First-principles data

SnS$_2$ (tin(IV) sulfide), 2D sheet
functional: PET-MAD-S 1.6 (machine-learned potential)
remark: without LO-TO splitting
highest zone-center phonon: 367 cm⁻¹

SnPtS4 (space group P3m1), +1.6% biaxial strain in the (0001) plane
functional: r²SCAN+D3(BJ)
remark: without LO-TO splitting
highest zone-center phonon: 354 cm⁻¹